{"formula": "orthorhombic Li5PSe4Cl2", "sg": "Amm2", "xc": "rev-vdW-DF2", "net magnetic moment μ [μB/atom]": 0.00}
{"formula": "triclinic Ag2CdSiSe3S", "sg": "P1", "xc": "DFT (r2SCAN)", "net magnetic moment μ [μB/atom]": 0.00}
{"formula": "monoclinic SrCoRuO5", "sg": "P21/c", "xc": "r2SCAN+U", "net magnetic moment μ [μB/atom]": 0.00}
{"formula": "Ga4TiO8", "sg": "C2/m", "xc": "r2SCANh", "net magnetic moment μ [μB/atom]": 0.00}
{"formula": "monoclinic Ga2Te5", "sg": "C2/m", "xc": "r2SCAN+rVV10", "net magnetic moment μ [μB/atom]": 0.00}
{"formula": "HfSeS", "sg": "P3m1", "xc": "r2SCAN+D4", "net magnetic moment μ [μB/atom]": 0.00}
{"formula": "CaNi2Al", "sg": "Fm-3m", "xc": "DFT (r2SCAN)", "net magnetic moment μ [μB/atom]": 0.00}
{"formula": "hexagonal Ra2CrNbO6", "sg": "P63/mmc", "xc": "r2SCAN+U", "net magnetic moment μ [μB/atom]": 0.00}